First-principles data

LDA+U run on NaGdO2 in I41/amd, +1% biaxial strain in the (001) plane finished: magnetic moment per atom = 1.75 μB/atom
PBE run on Sr₃HfTi₂O₉ in P4/mmm finished: ΔHf = -3.22 eV/atom
PBE run on Mg₅In in P6̄2m, -1.5% [0001] uniaxial strain finished: a = 5.582 Å, c-axis length = 5.076 Å, density = 2.865 g/cm^3, average nearest-neighbor distance ⟨dNN⟩ = 3.147 Å, smallest first-neighbour distance of indium = 3.148 Å, longest center-to-vertex distance in the In coordination polyhedron = 3.223 Å
PBE+rVV10L run on GaGe₂SbTe₅ in P3m1, +1.5% biaxial (0001) strain at constant perpendicular cell length finished: density of states N(E) averaged over approximately EF ± 0.2 eV = 0.316 states/eV per atom
PET-OMat-S (machine-learned potential) run on zinc germanium dinitride in R3m finished: VRH shear modulus G = 78.51 GPa, Young's modulus (Voigt–Reuss–Hill average) = 198.8 GPa, elastic stiffness c11 = 266.4 GPa, elastic stiffness c12 = 94.70 GPa, elastic stiffness c13 = 66.46 GPa, elastic stiffness c33 = 288.9 GPa
PET-OMat-S (machine-learned potential) run on HfWGe₂Si₂ in C2 finished: lowest Γ-point phonon frequency excluding acoustic modes (imaginary reported as negative) = 100.6 cm-1
r2SCAN run on CoAgAl₂ in P4/mmm, -3.6% biaxial (001) strain at constant perpendicular cell length finished: density of states N(E) averaged over approximately EF ± 0.2 eV = 0.248 states/eV per atom, average band velocity magnitude at EF = 8.404 10⁵ m/s, spin polarization near EF = 31.99 %, maximum spin magnetic moment on a single atom = 0.606 μ_B
LDA run on Zr₃TiC₄ in Pm3̄m, same cell size and shape as HfZr₃C₄ (remark: doubtful) finished: density of states N(E) averaged over approximately EF ± 0.2 eV = 0.149 states/eV per atom
CHGNet 0.3.0 (machine-learned potential) run on HgZn₃S₄ in P4̄m2 (remark: without LO-TO splitting) finished: top zone-centre optical mode = 289 cm-1
PBE run on La₃AlC in Pm3̄m finished: density of states N(E) averaged over approximately EF ± 0.2 eV = 0.786 states/eV per atom
PBE run on Pd4SiGe in P-6m2, at 6 GPa finished: density of states N(E) averaged over approximately EF ± 0.2 eV = 0.457 states/eV per atom
PBE run on Ga₂PSb in P3m1 finished: V/N = 25.3 Å³ per atom
PBE run on CrWCuGa in P4mm, at 12 GPa finished: a = 3.191 Å, c-axis length = 5.159 Å, density = 11.67 g/cm^3, average nearest-neighbor distance ⟨dNN⟩ = 2.505 Å, ⟨dNN⟩ (W site, 10-fold coordination) = 2.621 Å
RPBE run on MnFePd₆ in P4/mmm, same cell size and shape as MnFeNi₆ finished: density of states N(E) averaged over approximately EF ± 0.2 eV = 0.592 states/eV per atom, spin polarization near EF = -4.30 %, maximum spin magnetic moment on a single atom = 3.450 μ_B
PBE run on Fe5Co2 in Fmmm, -2.4% biaxial strain in the (001) plane finished: V/N = 11.1 Å³ per atom
PBE0 run on chalcopyrite CuGaTe2 in I-42d finished: theoretical energy gap = 1.93 eV [observed: band gap 1.2 eV (chalcopyrite, 300 K)]